Calculated properties

Calculations on a neutral vacancy on the indium sublattice in Ti$_4$InSbN$_2$ [P$\bar{6}$m2, hexagonal] (32-atom cell, from the pure elements) with PET-OMAD-S (machine-learned potential) yield a formation energy of 2.08 eV.
With GGA-PBEsol, we obtain for WIr$_2$In [P4/mmm, tetragonal] a density of states within about 0.4 eV of the Fermi level of 0.474 states/eV per atom.
Calculations on a (010)-oriented surface of HfCo$_6$Ga$_5$ [Cmmm, orthorhombic] (12.2 Å film) with HISS yield a calculated band gap of 0.00 eV.
Calculations on a slab cut parallel to the (100) plane of IrNi$_3$B$_2$ (about 11 Å thick ({111} on the underlying cubic axes), with Rh for the outermost Ir) with r2SCAN meta-GGA yield a work function of 4.86 eV.
Calculations on a (001)-oriented surface of TbB$_{12}$ [Fm$\bar{3}$m, cubic] (7.4 Å film) with r2SCAN meta-GGA yield a net magnetic moment of 0.56 μB per atom.
With HISS, we obtain for a 2D form of As$_2$Se$_3$ an electron affinity of 4.49 eV.
With GGA-PBEsol, we obtain for a neutral vacancy on the nitrogen sublattice (4-fold site) in Zr$_5$N$_5$O$_2$ [C2/m, monoclinic] (36-atom cell, from the pure elements) a formation energy of 3.31 eV.
Calculations on the (100) surface of WPtCu [P4/nmm] (4.1 Å film) with BEEF-vdW (remark: doubtful: it includes the strain energy of another functional's geometry) yield a surface energy of 2.28 J/m².